According to PBEsol, cubic spinel CdIn2O4 has a formation energy per atom of -1.53 eV/atom.

According to WC, ordered Sn0.375Si0.625 (space group R3m) (remark: doubtful: it includes the strain energy of another functional's geometry) has a formation energy per atom of 0.14 eV/atom.

At the PBE+rVV10L level, CoFe (space group Cmmm) (remark: doubtful: it includes the strain energy of another functional's geometry) shows a formation energy per atom of 0.03 eV/atom.

At the r2SCAN level, Na2HCl (space group R-3m) shows a formation energy per atom of -1.15 eV/atom.

At the LAK level, SiGe (space group Imm2) (remark: doubtful: it includes the strain energy of another functional's geometry) shows a formation energy per atom of 0.03 eV/atom.

At the PBE level, AgGaOS (space group P3m1) shows a formation energy per atom of -0.53 eV/atom.

According to PBE, Ni3Ge2 (space group P-6m2) (remark: doubtful: it includes the strain energy of another functional's geometry) has a formation energy per atom of -0.21 eV/atom.

According to PW91, TiNb2MoN4 (space group P2/m) (remark: doubtful: it includes the strain energy of another functional's geometry) has a formation energy per atom of -1.03 eV/atom.

At the PET-OMat-S (machine-learned potential) level, ordered W0.5Mo0.5Se2 (space group Pmn2_1) (remark: doubtful: it includes the strain energy of another functional's geometry) shows a formation energy per atom of -0.48 eV/atom.

According to PBEsol, LaNbO4 (space group P-4m2) has a formation energy per atom of -2.88 eV/atom.

According to PBEsol+D3, Pb2CGe (space group Pmn2_1) (remark: doubtful: it includes the strain energy of another functional's geometry) has a formation energy per atom of 0.95 eV/atom.

At the PBEsol level, Co6PtNi (space group P-6m2) shows a formation energy per atom of -0.04 eV/atom.

According to PET-OMat-S (machine-learned potential), Ta6GaPb (space group Pm-3) has a formation energy per atom of 0.12 eV/atom.

According to PET-OMat-S (machine-learned potential), Rb4CuPBr3 (space group P-6m2) has a formation energy per atom of -1.19 eV/atom.

At the PET-MAD-S 1.6 (machine-learned potential) level, ZrMo3N4 (space group P2/m) shows a formation energy per atom of -0.78 eV/atom.

According to MACE-MPA-0 (machine-learned potential), Mn2Rh3Au3 (space group P-4m2) has a formation energy per atom of -0.07 eV/atom.